Calculated properties

| Crystal | System | Theory | Remark | Ionization potential (IP) [eV] |
|---|---|---|---|---|
| Al5InTe3Se3 | freestanding sheet, biaxially strained in plane by +1% | GGA-PBEsol | doubtful | 5.38 |